First-principles data

Task: estimate the PET-OMAD-S+D3(BJ) (machine-learned potential) result for In₂Te₅ [I4/m].
Answer: Hill shear modulus 19.11 GPa, E_Hill 47.40 GPa, C11 61.69 GPa, C12 18.49 GPa, C13 13.81 GPa and C33 58.57 GPa

Task: estimate the PET-OMat-S+D3(BJ) (machine-learned potential) result for Sb₄Te₄I₃Cl [Cm].
Answer: Hill shear modulus 11.17 GPa, E_Hill 28.50 GPa and isotropic Poisson ratio (VRH) 0.276

Task: estimate the DFT-PBEsol result for Sn₄SrSe₅ [Immm].
Answer: Hill shear modulus 25.35 GPa, E_Hill 65.60 GPa, isotropic Poisson ratio (VRH) 0.294, aggregate compressional wave velocity V_P 3.856 km/s, polycrystalline shear wave velocity 2.083 km/s and Debye temperature Θ_D from the average sound velocity 230.1 K

Q: What does Stillinger-Weber (force field) give for Cd₄SSeTe₂ [P3m1]?
A: The Hill shear modulus is 25.12 GPa, the E_Hill is 64.20 GPa, the C11 is 81.21 GPa, the C12 is 31.86 GPa, the C13 is 29.36 GPa and the C33 is 90.28 GPa.

Task: estimate the PET-OMat-S (machine-learned potential) result for Sb2S2Se [Pnnm].
Answer: Hill shear modulus 15.78 GPa, E_Hill 39.84 GPa, ω_max(Γ) of the simulation cell 265.9 cm-1, isotropic Poisson ratio (VRH) 0.263, aggregate compressional wave velocity V_P 3.345 km/s and polycrystalline shear wave velocity 1.898 km/s

Task: estimate the SevenNet-l3i5+D3(BJ) (machine-learned potential) result for In₆Te₃SeS₂ [P1].
Answer: Hill shear modulus 10.93 GPa, E_Hill 28.20 GPa, ω_max(Γ) of the simulation cell 240.1 cm-1, enthalpy of mixing ΔH_mix from the Cm end members In₂TeSe and In₂TeS 0.245 meV/atom and isotropic Poisson ratio (VRH) 0.290

Task: estimate the PET-OMAD-S (machine-learned potential) result for AlLa₂Si [Amm2].
Answer: Hill shear modulus 21.46 GPa, E_Hill 57.40 GPa, isotropic Poisson ratio (VRH) 0.337, aggregate compressional wave velocity V_P 4.096 km/s, polycrystalline shear wave velocity 2.029 km/s and Debye temperature Θ_D from the average sound velocity 227.4 K

Task: estimate the PET-OMat-S (machine-learned potential) result for AgSr₂Sb [R3̄m].
Answer: Hill shear modulus 20.37 GPa, E_Hill 50.49 GPa, C11 58.41 GPa, C12 18.11 GPa, C13 20.33 GPa and C33 56.47 GPa

Task: estimate the SevenNet-0 (machine-learned potential) result for Cu₂HfY [P4/mmm].
Answer: Hill shear modulus 27.23 GPa, E_Hill 74.45 GPa, C11 125.2 GPa, C12 86.05 GPa, C13 78.85 GPa and C33 107.3 GPa

Q: What does SevenNet-0 (machine-learned potential) give for BiZn₂SbO₆ [R3̄]?
A: The Hill shear modulus is 42.71 GPa, the E_Hill is 115.4 GPa, the C11 is 221.4 GPa, the C12 is 113.6 GPa, the C13 is 94.34 GPa and the C33 is 146.9 GPa.

Q: What does PET-OMat-S (machine-learned potential) give for AuRbTeSe₂ [C2/c]?
A: The Hill shear modulus is 6.31 GPa, the E_Hill is 16.00 GPa, the ω_max(Γ) of the simulation cell is 219.5 cm-1, the isotropic Poisson ratio (VRH) is 0.269, the aggregate compressional wave velocity V_P is 1.889 km/s and the polycrystalline shear wave velocity is 1.063 km/s.

Task: estimate the PET-OMat-S (machine-learned potential) result for KNaIn2Si2 [P4mm].
Answer: Hill shear modulus 11.85 GPa, E_Hill 30.86 GPa, C11 52.32 GPa, C12 24.64 GPa, C13 15.86 GPa and C33 29.50 GPa

Task: estimate the PET-MAD-S 1.6 (machine-learned potential) result for CaCs₂I₃Cl [Immm].
Answer: Hill shear modulus 6.46 GPa, E_Hill 16.64 GPa, ω_max(Γ) of the simulation cell 256.4 cm-1, enthalpy of mixing ΔH_mix from the I4/mmm end members Cs₂CaI₄ and Cs₂CaCl₄ -18.87 meV/atom, isotropic Poisson ratio (VRH) 0.288 and aggregate compressional wave velocity V_P 2.428 km/s

Task: estimate the HSE12s result for FeCd2Ag [P4/mmm] (remark: doubtful).
Answer: Hill shear modulus 32.24 GPa, E_Hill 83.54 GPa, isotropic Poisson ratio (VRH) 0.296, aggregate compressional wave velocity V_P 3.599 km/s, polycrystalline shear wave velocity 1.939 km/s and Debye temperature Θ_D from the average sound velocity 242.3 K

Q: What does PET-MAD-S 1.6 (machine-learned potential) give for SnZnAsSb [Cc]?
A: The Hill shear modulus is 28.30 GPa, the E_Hill is 71.70 GPa, the isotropic Poisson ratio (VRH) is 0.267, the aggregate compressional wave velocity V_P is 3.983 km/s, the polycrystalline shear wave velocity is 2.247 km/s and the Debye temperature Θ_D from the average sound velocity is 244.5 K.

Q: What does PET-MAD-S 1.6 (machine-learned potential) give for NbCu₃S₃Se [R3m]?
A: The Hill shear modulus is 24.64 GPa, the E_Hill is 61.09 GPa, the C11 is 68.19 GPa, the C12 is 19.85 GPa, the C13 is 27.57 GPa and the C33 is 65.91 GPa.

In experiments on FeS2 (pyrite, Pa-3) at ambient pressure, the shear modulus is 125.8 GPa, the Young's modulus is 299.9 GPa, the Poisson's ratio is 0.15 (isotropic polycrystalline average), the longitudinal speed of sound is 8.1 km/s (isotropic polycrystalline average) and the transverse speed of sound is 5.45 km/s.
Task: estimate the DFT-r2SCAN result for marcasite FeS₂ [Pnnm] (under 8 GPa pressure).
Answer: Hill shear modulus 151.2 GPa, E_Hill 359.7 GPa, isotropic Poisson ratio (VRH) 0.190, aggregate compressional wave velocity V_P 8.748 km/s and polycrystalline shear wave velocity 5.413 km/s

Q: What does DFT-PBEsol give for AlWSe₄ [C2/m]?
A: The Hill shear modulus is 38.22 GPa, the E_Hill is 95.66 GPa, the isotropic Poisson ratio (VRH) is 0.251, the aggregate compressional wave velocity V_P is 4.044 km/s, the polycrystalline shear wave velocity is 2.330 km/s and the Debye temperature Θ_D from the average sound velocity is 280.5 K.

Q: What does MACE-MPA-0 (machine-learned potential) give for SnCo₈Ge [C2/m]?
A: The Hill shear modulus is 46.16 GPa, the E_Hill is 123.2 GPa, the isotropic Poisson ratio (VRH) is 0.335, the aggregate compressional wave velocity V_P is 4.781 km/s, the polycrystalline shear wave velocity is 2.382 km/s and the Debye temperature Θ_D from the average sound velocity is 333.9 K.

Task: estimate the PET-OMAD-S (machine-learned potential) result for Mg6GeO8 [Fm-3m].
Answer: Hill shear modulus 103.7 GPa, E_Hill 250.2 GPa, C11 255.6 GPa, C12 85.85 GPa, C44 118.5 GPa and isotropic Poisson ratio (VRH) 0.207

Task: estimate the PET-OMAD-S (machine-learned potential) result for IrZrSi [Pnma].
Answer: Hill shear modulus 95.40 GPa, E_Hill 245.7 GPa, isotropic Poisson ratio (VRH) 0.287, aggregate compressional wave velocity V_P 5.409 km/s, polycrystalline shear wave velocity 2.955 km/s and Debye temperature Θ_D from the average sound velocity 391.1 K

Q: What does MACE-MPA-0 (machine-learned potential) give for Ga₂AgSc [P4/mmm]?
A: The Hill shear modulus is 36.81 GPa, the E_Hill is 95.25 GPa, the C11 is 107.8 GPa, the C12 is 51.09 GPa, the C13 is 63.90 GPa and the C33 is 126.4 GPa.

Task: estimate the SevenNet-l3i5 (machine-learned potential) result for NaCs₂P [P6₃/mmc].
Answer: Hill shear modulus 9.18 GPa, E_Hill 23.09 GPa, C11 25.47 GPa, C12 8.49 GPa, C13 10.89 GPa and C33 33.66 GPa

Q: What does rVV10 give for Al₂CdZnCl₈ [P1]?
A: The Hill shear modulus is 6.95 GPa, the E_Hill is 17.44 GPa, the ω_max(Γ) of the simulation cell is 514.4 cm-1, the enthalpy of mixing ΔH_mix from the P1̄ end members CdAlCl₄ and ZnAlCl₄ is -1.546 meV/atom and the isotropic Poisson ratio (VRH) is 0.255.

Q: What does PET-OMat-S (machine-learned potential) give for LaPdGa2Si [Imm2]?
A: The Hill shear modulus is 25.71 GPa, the E_Hill is 70.49 GPa, the isotropic Poisson ratio (VRH) is 0.371, the aggregate compressional wave velocity V_P is 4.200 km/s, the polycrystalline shear wave velocity is 1.902 km/s and the Debye temperature Θ_D from the average sound velocity is 238.1 K.

Task: estimate the PET-MAD-S 1.6 (machine-learned potential) result for Zn₂BeS₃ [Imm2].
Answer: Hill shear modulus 44.00 GPa, E_Hill 111.7 GPa, isotropic Poisson ratio (VRH) 0.269, aggregate compressional wave velocity V_P 6.151 km/s, polycrystalline shear wave velocity 3.456 km/s and Debye temperature Θ_D from the average sound velocity 439.1 K

Q: What does PET-OMAD-S (machine-learned potential) give for InCs₂Cl₅ [I4mm]?
A: The Hill shear modulus is 4.30 GPa, the E_Hill is 11.30 GPa, the C11 is 14.65 GPa, the C12 is 6.76 GPa, the C13 is 8.13 GPa and the C33 is 15.36 GPa.

Task: estimate the DFT-PBEsol result for MgLi₂Cl₄ [Cmmm].
Answer: Hill shear modulus 16.61 GPa, E_Hill 40.99 GPa, isotropic Poisson ratio (VRH) 0.234, aggregate compressional wave velocity V_P 4.624 km/s, polycrystalline shear wave velocity 2.724 km/s and Debye temperature Θ_D from the average sound velocity 336.4 K

Q: What does MACE-MPA-0 (machine-learned potential) give for CoCu2Al3 [C2/m]?
A: The Hill shear modulus is 52.75 GPa, the E_Hill is 141.7 GPa, the ω_max(Γ) of the simulation cell is 341.2 cm-1, the isotropic Poisson ratio (VRH) is 0.343, the aggregate compressional wave velocity V_P is 6.126 km/s and the polycrystalline shear wave velocity is 2.993 km/s.

Task: estimate the MACE-MPA-0 (machine-learned potential) result for Ru₂CaS₂O₄ [C2] (remark: doubtful: it relaxed to a cell whose proportions differ from the given one's by over 8%).
Answer: Hill shear modulus 29.92 GPa, E_Hill 77.99 GPa, ω_max(Γ) of the simulation cell 542.8 cm-1, enthalpy of mixing ΔH_mix from the P3̄1m end members CaRu₂O₆ and CaRu₂S₆ -5.109 meV/atom, isotropic Poisson ratio (VRH) 0.303 and aggregate compressional wave velocity V_P 4.845 km/s

Q: What does DFT-PBEsol give for Ca₃N₂ [P6₃/mmc]?
A: The Hill shear modulus is 31.26 GPa, the E_Hill is 81.89 GPa, the C11 is 115.2 GPa, the C12 is 71.87 GPa and the C13 is 43.14 GPa.

Task: estimate the BEEF-vdW result for BaK₂O₂ [P3̄m1].
Answer: Hill shear modulus 13.33 GPa, E_Hill 32.90 GPa, C11 63.77 GPa, C12 24.07 GPa and C13 15.46 GPa